Simulation summary

* α-cristobalite SiO2(101) with 4.9 single silanols per nm², band of the Si-O stretch of OH bonded to Si (mixed with the motion of the slab's own bonds; the lower in wavenumber of 2 such; one mode per cell) at the reacting site before the step O-HfI3* + H2O → O-HfI2(OH)* + HI (earlier: HfI4 binds at O-H and loses I as HI), 1.6 nm² cell: r2SCAN+rVV10 (remark: such values missed their lab check in r2SCAN+rVV10) band position (harmonic approximation) 932 cm^-1, harmonic band position after H → D exchange 905 cm^-1
* Si(110) surface with all other sites capped by H, band of the Si-H stretch of SiH bonded to three Si (one mode per cell) beside the reacting site before the step Si2H6(g) → SiH3* + SiH3* (at two bonded surface atoms (bare Si and bare Ge)), 1.3 nm² cell: r2SCAN+rVV10 band position (harmonic approximation) 2140 cm^-1, anharmonic wavenumber ν̃_anh (Morse approximation) 2059 cm^-1, harmonic band position after H → D exchange 1539 cm^-1
* pristine Mo(110), band of the antisymmetric C-H stretch of CH3 bonded to O (2 modes per cell) at the reacting site before the step OMe* + H* → MeOH (earlier: MeOH dissociates at a bond to H), 1.1 nm² cell: r2SCAN+rVV10 (remark: such values missed their lab check in r2SCAN+rVV10) intensity-weighted average harmonic wavenumber 3094 cm^-1, anharmonic wavenumber ν̃_anh (Morse approximation) 2963 cm^-1, harmonic band position after H → D exchange 2297 cm^-1
* amorphous InGaZnO4 with 6.9 OH per nm², band of the rock of CH3 bonded to C (mixed with the rock of CH2 bonded to C and O; the 3rd highest in wavenumber of 3 such; 4 modes per cell) at the reacting site after the step O-H* + Si(OEt)4 → O-Si(OEt)3* + EtOH, 1.2 nm² cell: rev-vdW-DF2 (remark: such values missed their lab check in r2SCAN+rVV10; one small patch, and a learned potential made the glass; the product may have lower forms) intensity-weighted average harmonic wavenumber 774 cm^-1
* zinc-blende indium monophosphide [F-43m], V_In–P_In complex, charge -1, Cs symmetry, local vibrational mode: the 2nd highest of 10 found about its light atoms: r²SCAN (remark: further local modes may be missing) harmonic wavenumber ν̃ 367 cm^-1, ω_harm (64-site cell, 1 k-point) 362 cm^-1
* hydroxylated (001) face of monoclinic-phase ZrO2 with bridge-bonded OH at an areal density of 7.5 nm⁻², band of the bend of OH bonded to two Zr (mixed with the antisymmetric Zr-O stretch of OH bonded to two Zr; the 4th highest in wavenumber of 4 such; one mode per cell) at the reacting site after the step O-H* + HfCl4 → O-HfCl3* + HCl, 1.1 nm² cell: r2SCAN+rVV10 (remark: such values missed their lab check in r2SCAN+rVV10; the product may have lower forms; less sure, as it couples to atoms that were held) band position (harmonic approximation) 421 cm^-1
* aminated monoclinic-phase HfO2(001) surface with 3.8 nm⁻² bridging NH2 plus 3.8 nm⁻² bridging OH, band of the O-H stretch of hydrogen-bonded OH bonded to two Hf (the lower in wavenumber of 2 such; one mode per cell) at the reacting site after the step N-H* + MoO2Cl2 → N-MoO2Cl* + HCl, 1.1 nm² cell: GGA-PBEsol (remark: such values missed their lab check in r2SCAN+rVV10; the product may have lower forms) band position (harmonic approximation) 2502 cm^-1
* β-Si3N4(0001) surface terminated with 6.0 NH2 and 6.0 NH per nm², band of the C-C stretch of CH2 bonded to C and Ru (mixed with the C-C stretch of CH3 bonded to C; the lower in wavenumber of 2 such; one mode per cell) at the reacting site after the step Ru(dmbd)(CO)3 → Ru(dmbd)(CO)2* + CO (dmbd = 2,3-dimethylbutadiene), 1.5 nm² cell: r2SCAN+rVV10 (remark: such values missed their lab check in r2SCAN+rVV10; the product may have lower forms) band position (harmonic approximation) 1272 cm^-1, harmonic band position after H → D exchange 1300 cm^-1